non-crystalline InGaZnO4 formed by cooling at 270 kelvin per picosecond, O vacancy (charge +1; the missing O was bonded to 2 In and 1 Ga; nearest metals In at 2.0 Å, In at 2.1 Å, Ga at 2.3 Å, Ga at 3.5 Å and In at 3.8 Å) / DFT-HSE06 (remark: not checked against measurements; a learned potential made the glass) / energy measured from the midpoint of the two neighbouring charge states' energies (never thermodynamically stable if positive) 0.41 eV
a-In–Ga–Zn–O with cation ratio In:Ga:Zn = 1:1:2, O vacancy holding one H (charge 0; as H on metal; the missing O was bonded to 2 Ga and 1 Zn; nearest metals In at 1.9 Å, Zn at 2.2 Å, Ga at 2.7 Å, In at 3.0 Å and Ga at 3.1 Å) / DFT-HSE06 (remark: not checked against measurements; a learned potential made the glass; it may ionize in a larger cell) / energy measured from the midpoint of the two neighbouring charge states' energies (never thermodynamically stable if positive) 0.40 eV